Relaxed structures from a DFT study of B on C's site next to O on C's site in SiC (P63mc); 4H polytype

They can include metastable forms, forms that only their symmetry keeps from distorting, and reference structures, such as a clean host or a free molecule. Many lattices were held, and may come from another functional. Learned potentials proposed many of the starting structures, and made any amorphous part.

A supercell with the defect (1 B, 46 C, 1 O and 48 Si atoms, net moment 1 μB), relaxed in r2SCAN:
96
Lattice="9.2337 5.3311 0 -9.2337 5.3311 0 0 5.3311 10.0772" pbc="T T T"
Si -0.001 0.005 0.009
Si -1.556 2.659 0.008
Si 1.536 2.667 0.006
Si -6.157 5.332 0.002
Si -3.079 5.332 0.001
Si -0.003 5.327 0.005
Si 1.539 7.996 0.003
C 1.563 2.659 1.895
C -6.155 5.322 1.893
C 3.066 5.322 1.888
C 6.121 5.292 1.892
C -3.093 5.356 1.891
C 0.005 5.357 1.894
C -4.625 7.987 1.883
C -1.547 8.001 1.889
C 1.531 7.993 1.889
C 4.569 7.983 1.892
C 0.015 10.639 1.898
B -1.566 2.652 1.96
Si 6.088 7.066 2.447
Si 0.024 1.759 2.536
Si -4.611 4.436 2.506
Si 1.525 4.434 2.518
Si 4.589 4.414 2.509
Si -1.542 4.476 2.534
Si -6.15 7.099 2.516
Si -3.086 7.116 2.515
Si -0.004 7.119 2.517
Si 3.044 7.095 2.51
Si -1.54 9.78 2.506
Si 1.542 9.761 2.517
O 5.776 6.882 4.3
C 1.534 4.437 4.417
C -1.514 4.517 4.436
C -6.138 7.087 4.414
C -3.08 7.109 4.413
C -0.007 7.139 4.414
C 3.038 7.096 4.412
C -4.649 9.74 4.41
C 4.645 9.73 4.404
C -1.561 9.816 4.405
C 1.54 9.771 4.415
C 0.063 12.423 4.439
Si -3.069 5.335 5.046
Si 3.056 5.318 5.042
Si -4.621 7.974 5.042
Si -1.549 8.009 5.039
Si 1.52 8.007 5.044
Si 4.531 7.984 5.035
Si -3.133 10.589 5.032
Si 3.081 10.647 5.037
Si 0.006 10.669 5.049
Si 0.016 5.364 5.053
Si -7.665 7.992 5.054
Si 7.92 8.137 5.122
C 0.012 5.344 6.936
C -4.616 7.996 6.924
C -1.541 8.004 6.923
C 1.541 8 6.928
C 4.635 7.98 6.895
C -6.158 10.662 6.929
C -3.083 10.689 6.892
C -0.001 10.662 6.93
C 3.083 10.659 6.923
C 6.153 10.662 6.925
C 1.553 13.33 6.939
C -1.512 13.344 6.968
Si -3.082 8.891 7.546
Si -1.537 6.221 7.557
Si 1.54 6.228 7.569
Si -6.152 8.886 7.565
Si -0.001 8.888 7.567
Si 3.078 8.886 7.55
Si 6.164 8.887 7.551
Si -4.624 11.548 7.558
Si -1.533 11.56 7.556
Si 1.541 11.552 7.561
Si 4.617 11.552 7.559
Si 0.024 14.233 7.577
C -1.543 6.208 9.438
C -3.093 8.898 9.428
C 3.081 8.884 9.443
C 6.151 8.881 9.444
C -4.619 11.553 9.446
C -1.542 11.552 9.449
C 1.54 6.224 9.461
C -6.159 8.888 9.455
C -0.001 8.886 9.452
C 1.537 11.551 9.453
C 4.613 11.552 9.452
C 0.009 14.224 9.467
Si -4.621 8 10.066
Si 4.615 7.994 10.072
Si 3.075 10.66 10.072
Si 6.154 10.658 10.066
Si -1.537 13.33 10.072

A supercell with the defect (1 B, 46 C, 1 O and 48 Si atoms, net moment 1 μB), relaxed in HSE06:
96
Lattice="9.2337 5.3311 0 -9.2337 5.3311 0 0 5.3311 10.0772" pbc="T T T"
Si -0.001 0.006 0.009
Si -1.556 2.659 0.007
Si 1.536 2.667 0.006
Si -6.157 5.332 0.001
Si -3.078 5.332 0.001
Si -0.003 5.327 0.005
Si 1.539 7.996 0.002
C 1.563 2.659 1.895
C -6.155 5.322 1.893
C 3.065 5.321 1.888
C 6.12 5.291 1.893
C -3.093 5.357 1.892
C 0.005 5.358 1.894
C -4.625 7.987 1.883
C -1.547 8.001 1.889
C 1.531 7.993 1.889
C 4.568 7.983 1.893
C 0.016 10.639 1.899
B -1.567 2.651 1.961
Si 0.026 1.758 2.536
Si -4.611 4.436 2.506
Si 1.525 4.434 2.518
Si 4.588 4.414 2.509
Si -1.542 4.477 2.535
Si -6.15 7.099 2.517
Si -3.087 7.116 2.515
Si -0.004 7.119 2.517
Si 3.043 7.095 2.51
Si 6.086 7.064 2.45
Si -1.54 9.779 2.506
Si 1.542 9.761 2.518
O 5.774 6.881 4.3
C 1.533 4.437 4.417
C -1.514 4.517 4.437
C -6.137 7.087 4.414
C -3.079 7.11 4.413
C -0.007 7.139 4.414
C 3.037 7.095 4.412
C -4.65 9.74 4.41
C 4.645 9.73 4.404
C -1.561 9.816 4.405
C 1.541 9.771 4.415
C 0.064 12.423 4.439
Si -3.069 5.335 5.046
Si 3.056 5.318 5.042
Si -4.621 7.974 5.042
Si -1.549 8.01 5.038
Si 1.52 8.007 5.044
Si 4.533 7.982 5.033
Si -3.134 10.591 5.031
Si 3.082 10.647 5.037
Si 0.006 10.668 5.049
Si 0.016 5.364 5.053
Si -7.664 7.992 5.054
Si 7.923 8.138 5.122
C 0.012 5.345 6.936
C -4.616 7.996 6.925
C -1.541 8.004 6.923
C 1.541 8 6.928
C 4.635 7.98 6.895
C -6.158 10.662 6.929
C -3.083 10.69 6.892
C -0.001 10.661 6.93
C 3.083 10.659 6.923
C 6.152 10.662 6.926
C 1.553 13.33 6.939
C -1.511 13.344 6.968
Si -3.082 8.892 7.546
Si 3.079 8.886 7.55
Si -1.538 6.221 7.557
Si 1.54 6.229 7.569
Si -6.152 8.886 7.565
Si 0 8.888 7.566
Si 6.164 8.888 7.551
Si -4.624 11.548 7.559
Si -1.533 11.56 7.555
Si 1.541 11.552 7.561
Si 4.617 11.552 7.559
Si 0.024 14.233 7.577
C -1.544 6.208 9.438
C -3.092 8.899 9.428
C 3.081 8.884 9.443
C 6.151 8.882 9.444
C -4.619 11.553 9.446
C -1.542 11.552 9.449
C 1.54 6.224 9.46
C -6.158 8.888 9.456
C -0.001 8.886 9.452
C 1.537 11.551 9.453
C 4.613 11.552 9.452
C 0.009 14.224 9.467
Si -4.62 8 10.066
Si 4.615 7.994 10.072
Si 3.074 10.66 10.072
Si 6.153 10.658 10.065
Si -1.537 13.331 10.071

A supercell with the defect (1 B, 46 C, 1 O and 48 Si atoms, net moment 1 μB), relaxed in PBEsol:
96
Lattice="9.2337 5.3311 0 -9.2337 5.3311 0 0 5.3311 10.0772" pbc="T T T"
Si -0.002 0.003 0.004
Si -1.555 2.659 0.001
Si 1.535 2.667 0.004
Si -6.158 5.331 0.002
Si -3.081 5.331 0
Si -0.003 5.326 0.004
Si 1.537 7.995 0
C 1.563 2.658 1.894
C -6.155 5.323 1.893
C 3.065 5.321 1.886
C 6.123 5.295 1.898
C -3.095 5.357 1.89
C 0.005 5.358 1.894
C -4.625 7.989 1.885
C -1.546 8 1.889
C 1.532 7.993 1.888
C 4.572 7.984 1.898
C 0.016 10.636 1.895
B -1.558 2.656 1.95
Si 6.101 7.073 2.445
Si 0.026 1.755 2.528
Si -4.612 4.438 2.507
Si 1.525 4.433 2.516
Si 4.589 4.418 2.509
Si -1.543 4.479 2.527
Si -6.15 7.099 2.517
Si -3.087 7.117 2.515
Si -0.003 7.119 2.517
Si 3.046 7.094 2.51
Si -1.538 9.778 2.507
Si 1.543 9.759 2.517
C 1.532 4.436 4.414
C -1.53 4.507 4.429
O 5.878 6.94 4.353
C -6.144 7.091 4.414
C -3.081 7.111 4.413
C -0.007 7.132 4.414
C 3.051 7.093 4.41
C 4.64 9.738 4.405
C -4.646 9.754 4.408
C -1.555 9.809 4.406
C 1.541 9.77 4.414
C 0.045 12.416 4.432
Si -3.077 5.34 5.047
Si 3.056 5.318 5.043
Si -4.622 7.981 5.043
Si -1.549 8.008 5.04
Si 1.526 8.004 5.044
Si 4.534 7.998 5.046
Si -3.122 10.583 5.044
Si 3.079 10.648 5.039
Si 0.006 10.659 5.05
Si 0.013 5.356 5.053
Si -7.674 7.994 5.054
Si 7.932 8.146 5.123
C 0.008 5.341 6.934
C -4.62 7.995 6.924
C -1.542 8 6.923
C 1.539 7.996 6.927
C 4.629 7.982 6.904
C -6.16 10.66 6.929
C -3.084 10.684 6.9
C -0.003 10.659 6.93
C 3.08 10.659 6.924
C 6.149 10.661 6.926
C 1.549 13.327 6.937
C -1.529 13.332 6.954
Si -3.084 8.889 7.544
Si 3.075 8.885 7.55
Si -1.54 6.22 7.556
Si 1.538 6.226 7.568
Si -6.155 8.884 7.564
Si -0.002 8.884 7.564
Si 6.156 8.886 7.554
Si -4.625 11.549 7.562
Si -1.537 11.553 7.559
Si 1.538 11.551 7.561
Si 4.614 11.552 7.56
Si 0.017 14.228 7.566
C -1.544 6.207 9.437
C -3.093 8.897 9.428
C -0.002 8.885 9.449
C 3.078 8.883 9.443
C 6.15 8.882 9.447
C -4.621 11.553 9.448
C -1.543 11.551 9.45
C 1.539 6.222 9.46
C -6.159 8.887 9.456
C 1.535 11.55 9.452
C 4.612 11.552 9.454
C 0.004 14.221 9.459
Si -4.619 7.999 10.069
Si 4.613 7.994 10.073
Si 3.073 10.659 10.071
Si 6.154 10.66 10.068
Si -1.538 13.329 10.072

A supercell with the defect (1 B, 46 C, 1 O and 48 Si atoms, net moment 1 μB), relaxed in RPBE:
96
Lattice="9.2337 5.3311 0 -9.2337 5.3311 0 0 5.3311 10.0772" pbc="T T T"
Si -1.555 2.659 0.002
Si 1.534 2.667 0.004
Si -6.158 5.331 0.001
Si -3.081 5.331 -0.001
Si -0.003 5.326 0.004
Si 9.231 5.333 0.004
Si 1.537 7.995 -0.001
B -1.558 2.657 1.949
C 1.562 2.658 1.894
C -6.155 5.323 1.893
C 3.065 5.321 1.886
C 6.123 5.295 1.898
C -3.095 5.357 1.89
C 0.005 5.357 1.894
C -4.625 7.989 1.885
C -1.546 8 1.889
C 1.532 7.993 1.888
C 4.572 7.984 1.897
C 0.015 10.636 1.894
Si 6.103 7.074 2.44
Si 0.025 1.755 2.527
Si -4.612 4.438 2.508
Si 1.524 4.433 2.516
Si 4.589 4.418 2.509
Si -1.544 4.477 2.526
Si -6.151 7.099 2.518
Si -3.087 7.117 2.516
Si -0.004 7.118 2.518
Si 3.046 7.094 2.51
Si -1.538 9.778 2.507
Si 1.543 9.76 2.517
C 1.532 4.436 4.413
C -1.531 4.508 4.428
O 5.882 6.943 4.355
C -6.144 7.091 4.414
C -3.081 7.111 4.413
C -0.006 7.132 4.414
C 3.051 7.093 4.41
C 4.64 9.738 4.405
C -4.646 9.754 4.408
C -1.555 9.809 4.406
C 1.54 9.77 4.414
C 0.047 12.414 4.431
Si -3.078 5.339 5.047
Si 3.056 5.318 5.043
Si -4.622 7.981 5.042
Si -1.549 8.007 5.04
Si 1.525 8.004 5.044
Si 4.532 7.999 5.047
Si -3.122 10.581 5.045
Si 3.079 10.649 5.038
Si 0.006 10.659 5.049
Si 0.012 5.354 5.053
Si -7.675 7.994 5.054
Si 7.944 8.152 5.128
C 0.007 5.341 6.934
C -4.62 7.995 6.925
C -1.542 8 6.924
C 1.539 7.996 6.927
C 4.629 7.982 6.904
C -6.16 10.66 6.929
C -3.084 10.683 6.901
C -0.003 10.659 6.93
C 3.08 10.659 6.924
C 6.149 10.661 6.926
C 1.549 13.326 6.938
C -1.53 13.332 6.957
Si -3.084 8.888 7.545
Si -1.54 6.22 7.556
Si 1.537 6.226 7.569
Si -6.155 8.884 7.565
Si -0.002 8.884 7.564
Si 3.075 8.885 7.55
Si 6.155 8.886 7.555
Si -4.625 11.549 7.562
Si -1.538 11.553 7.559
Si 1.538 11.551 7.561
Si 4.614 11.552 7.56
Si 0.017 14.227 7.564
C -1.544 6.207 9.437
C -3.093 8.897 9.428
C -0.002 8.885 9.449
C 3.078 8.883 9.443
C 6.15 8.882 9.447
C -4.621 11.553 9.448
C -1.543 11.551 9.45
C 1.538 6.222 9.459
C -6.159 8.887 9.456
C 1.535 11.55 9.452
C 4.612 11.552 9.454
C 0.004 14.221 9.459
Si -4.619 7.999 10.068
Si 4.613 7.994 10.073
Si 3.073 10.659 10.071
Si 6.154 10.66 10.067
Si -1.538 13.329 10.072
